1. Co8Mn5Ge3 (Cmmm): r²SCAN enthalpy of formation -0.24 eV atom⁻¹